Simulation summary

According to DLPNO-CCSD(T)/CBS//B3LYP-D4 plus ωB97M-V/SMD solvation, the aqueous cleavage of the In-P bond of In(OH)2(H2O)-PH2 (a cluster model of InP) by water (3 further explicit waters, in pure water, hydrolysis) (remark: this method missed its lab check; the change with temperature is unreliable; the metal has fewer neighbors than in many solids, so may react far more easily than its film; the metal may hold too few waters; ωB97M-V's barriers on metals are below measured ones) has a decadic logarithm of the Eyring–Polanyi rate per bond in s⁻¹ at 80 °C in neat water of -2.5 and a decadic logarithm of the Eyring–Polanyi rate per bond in s⁻¹ at 160 °C in neat water of -1.4.